Calculated properties

AlHSiSr (#156), under biaxial strain of -0.75% in the (0001) plane / PBE / energy relative to the unstrained cell: 1.156 meV/atom / mean in-plane stress, positive in tension: -1.302 GPa
wurtzite ZnO (P63mc), +3.6% biaxial strain in the (0001) plane / Tersoff (force field) / energy relative to the unstrained cell: 20.81 meV/atom / mean in-plane stress, positive in tension: 7.572 GPa
C (#227), under biaxial strain of +2% in the (001) plane / PBE / energy relative to the unstrained cell: 15.63 meV/atom / mean in-plane stress, positive in tension: 21.30 GPa
β-brass (CuZn) (#221), biaxially strained by +2% in the (111) plane, cell otherwise fixed / SevenNet-0 (machine-learned potential) / energy relative to the unstrained cell: 7.849 meV/atom / mean in-plane stress, positive in tension: 4.630 GPa
delta-H$_2$Ti, under biaxial strain of -1.5% in the (001) plane / MACE-MPA-0 (machine-learned potential) / energy relative to the unstrained cell: 1.992 meV/atom / mean in-plane stress, positive in tension: -3.034 GPa
Mg3Sb2 (P-3m1), -1.5% uniaxial strain along [11-20] / r2SCAN / energy relative to the unstrained cell: 1.022 meV/atom / uniaxial stress, positive in tension: -0.855 GPa
Pb$_2$S$_2$SeSn (#139), under biaxial strain of -0.75% in the (001) plane / LDA / energy relative to the unstrained cell: 1.488 meV/atom / mean in-plane stress, positive in tension: -1.298 GPa
KLaS$_2$ (#166), under biaxial strain of +1.5% in the (0001) plane / LDA / energy relative to the unstrained cell: 3.661 meV/atom / mean in-plane stress, positive in tension: 1.420 GPa
InAlP2 (P-4m2), +1.6% uniaxial strain along [110], other dimensions held / PBEsol / energy relative to the unstrained cell: 2.004 meV/atom / uniaxial stress, positive in tension: 1.764 GPa
rock-salt SrS (Fm-3m), +2.4% uniaxial strain along [111] / PET-OMAD-S (machine-learned potential) / energy relative to the unstrained cell: 2.954 meV/atom / uniaxial stress, positive in tension: 1.539 GPa
2H-SiC (P63mc), +3% biaxial strain in the (0001) plane / EDIP (force field) / energy relative to the unstrained cell: 28.38 meV/atom / mean in-plane stress, positive in tension: 14.07 GPa
GaN$_3$Sc$_2$ (#139), under uniaxial strain of -4.5% in the [001] direction, other dimensions fixed / PBEsol / energy relative to the unstrained cell: 30.58 meV/atom / uniaxial stress, positive in tension: -21.74 GPa
gray tin (Sn), under biaxial strain of +1.6% in the (110) plane / PET-OMat-S (machine-learned potential) / energy relative to the unstrained cell: 3.628 meV/atom / mean in-plane stress, positive in tension: 0.979 GPa
antifluorite Li$_2$O, under biaxial strain of -2% in the (001) plane / LDA / energy relative to the unstrained cell: 5.167 meV/atom / mean in-plane stress, positive in tension: -5.194 GPa
Mg$_2$N$_2$Sr (#164), biaxially strained by +1.6% in the (0001) plane, cell otherwise fixed / PET-OMAD-S (machine-learned potential) / energy relative to the unstrained cell: 5.424 meV/atom / mean in-plane stress, positive in tension: 3.720 GPa
wurtzite GaN, under biaxial strain of -1.5% in the (0001) plane / CHGNet 0.3.0+D3(BJ) (machine-learned potential) / energy relative to the unstrained cell: 5.017 meV/atom / mean in-plane stress, positive in tension: -4.718 GPa
CdCl2-type Br$_2$Cd, uniaxial strain ε = +3% along [11-20] / PET-OMat-S+D3(BJ) (machine-learned potential) / energy relative to the unstrained cell: 2.875 meV/atom / uniaxial stress, positive in tension: 1.022 GPa
rock-salt CNb (#225), under biaxial strain of -0.8% in the (111) plane / MEAM (force field) / energy relative to the unstrained cell: 2.968 meV/atom / mean in-plane stress, positive in tension: -5.054 GPa
SnSi3 (Fmm2), +0.5% biaxial strain in the (001) plane / LDA / energy relative to the unstrained cell: 0.468 meV/atom / mean in-plane stress, positive in tension: 0.615 GPa
B1 PbSe, under biaxial strain of -0.8% in the (001) plane / LDA / energy relative to the unstrained cell: 1.685 meV/atom / mean in-plane stress, positive in tension: -1.295 GPa
STeZn$_2$ (#156), under biaxial strain of -3% in the (0001) plane / MACE-MPA-0+D3(BJ) (machine-learned potential) / energy relative to the unstrained cell: 15.19 meV/atom / mean in-plane stress, positive in tension: -3.542 GPa
As$_2$CdO$_6$ (#162), uniaxial strain ε = +2.25% along [0001] / LDA / energy relative to the unstrained cell: 2.585 meV/atom / uniaxial stress, positive in tension: 3.367 GPa
A15 Nb$_3$Sn, under biaxial strain of +1.5% in the (001) plane / PET-OMAD-S (machine-learned potential) / energy relative to the unstrained cell: 6.299 meV/atom / mean in-plane stress, positive in tension: 3.622 GPa
zinc-blende CdSe (F-43m), -1.6% biaxial strain in the (001) plane / MACE-MPA-0 (machine-learned potential) / energy relative to the unstrained cell: 1.633 meV/atom / mean in-plane stress, positive in tension: -0.547 GPa